First-principles data

Within PBE, a substitutional Cl impurity at the O site ($\mathrm{Cl_{O}}$) (site 1 of 2) in barium zirconate [P4/mmm] (under +1.5% of biaxial strain in the (001) plane, 8.33% Cl) (remark: doubtful) is found to have a net spin magnetization integrated over the cell of 0.416 μ_B and a highest spin moment of any atom of 0.091 μ_B.